First-principles data

| crystal | space group | case | theory | remark | result |
|---|---|---|---|---|---|
| Al4 Fe1 La1 | Pmma | - | optPBE-vdW | - | average DOS within approximately ±0.4 eV of the Fermi level 0.590 states/eV per atom |
| C15 NbCr2 | Fd-3m | Ta substituting for Cr, 1 in 16 | r2SCAN meta-GGA | - | energy of substitution 0.1 eV |
| Mg1 N2 Zr1 | I4$_1$/amd | (1 1 0) surface plane, 7.9 Å film | DFT-LDA | - | ionization potential 4.1 eV |
| Co2 Ni4 Pd1 | R$\bar{3}$m | (11$\bar{2}$0) surface plane, 6.3 Å film | DFT (PBEsol) | - | surface energy 2.4 J m⁻² |
| S1 Se3 Sn1 Ta1 | P3m1 | - | r2SCAN+D3(BJ) | - | cell parameter a 3.631 Å; lattice parameter c 12.30 Å |
| Al1 Au1 S2 | C2/c | (0 0 1) surface plane, 14.6 Å film | DFT (PBEsol) | - | calculated VBM–CBM gap 1.2 eV |
| m-hafnia | - | point defect Cd$_{Hf}$, 12.5% Cd | r2SCAN meta-GGA | - | net spin magnetization integrated over the cell 2 μB; maximum site-projected spin moment 0.476 μB |
| rock-salt ZrC | Fm-3m | Br substituting for C, 1 in 16 | r2SCAN+SOC | - | energy of substitution 1.7 eV |
| Mn1 Ni3 Sc2 | P6$_3$/mmc | - | DFT (PBEsol) | - | atomic volume 14 Å³/atom |
| pyrite iridium oxide | - | point defect Cd$_{Ir}$, 1 in 16 | r2SCAN meta-GGA | - | energy of substitution 0.4 eV |
| Ba2 Cu1 Sr2 | P4/mmm | point defect V$_{Cu}$[0], 30-atom cell, from the pure elements | HSE06 hybrid DFT | doubtful: it includes the strain energy of another functional's geometry | energy of formation 0.0 eV |
| Ag2 Sr1 Te2 | I4/mmm | (1 0 0) surface plane, 6.3 Å film | HLE17 | - | electron work function 4.4 eV |